* tetragonal scheelite lutetium niobate: DFT (r2SCAN) static dielectric constant 20.4 [observed: LuNbO4 (C2/c): static permittivity 17.4 (ceramic, microwave frequency (GHz))]
* MgZnSe2 (R3m), biaxial ε∥ = -1.2%, (0001) plane: RS-DDH calculated band gap 2.93 eV
* InGa2AlAs4 (R3m): hybrid DFT (HSE06) calculated smallest direct gap 1.079 eV
* Ti2AlN (C2/m): DFT (r2SCAN) volume 13.2 Å³ per atom
* RuTi2 (I4/mmm): PET-OMAD-S (machine-learned potential) shear modulus (Hill average) 81.18 GPa, Young's modulus (Hill average) 207.8 GPa, elastic constant C11 315.9 GPa, elastic constant C12 79.66 GPa, elastic constant C13 93.56 GPa, elastic constant C33 253.3 GPa
* Nb3C2 (P4/mbm), on the lattice of Nb3B2: PBEsol+DMFT largest lasting moment of a d shell in the paramagnet 0.064 μB, largest instantaneous moment of a d shell 1.681 μB, mass enhancement of the quasiparticles 1.069
* Cu2ZnGeSe2Te2 (Fmm2), on the lattice of Cu2CdGeSe2Te2: hybrid DFT (HSE06) (remark: doubtful) calculated band gap 0.21 eV
* Ge5SSe2Te2 (R3m): LAK (remark: doubtful: it includes the strain energy of another functional's geometry) formation energy -0.01 eV per atom
* W2GeSi3 (Cm): DFT (r2SCAN) formation energy -0.18 eV per atom
* ReSSe (P-3m1): rVV10 density of states within about 0.2 eV of the Fermi level 0.670 states/eV per atom, shear modulus (Hill average) 24.28 GPa, Young's modulus (Hill average) 62.61 GPa, elastic constant C11 158.7 GPa, elastic constant C12 7.41 GPa, elastic constant C13 28.36 GPa
* Hf2GaN (P63/mmc): PET-OMat-S (machine-learned potential) elastic constant C44 110.7 GPa, Poisson's ratio (Hill average) 0.246, longitudinal speed of sound in a polycrystal 4.882 km/s, transverse speed of sound in a polycrystal 2.835 km/s, elastic Debye temperature 374.9 K
* MnPd2Pt (P4/mmm): DFT-LDA formation energy -0.13 eV per atom